| formula | symmetry | system | method | remark | DOS near EF (about ±0.2 eV) [states/eV per atom] |
|---|---|---|---|---|---|
| Nb | Cccm | - | GAM | - | 1.055 |
| Sn2Se3 | R-3c | - | rMGGAC | doubtful: the run may have ended in a false, metastable or unconverged electronic or spin state | 0.508 |
| Nb2Se | P4/nmm | sheet, 3 layers | r²SCAN | - | 0.578 |
| Ca2PdCuAl4 | Amm2, orthorhombic | (010) slab, 8.3 Å thick film | r²SCAN | - | 0.503 |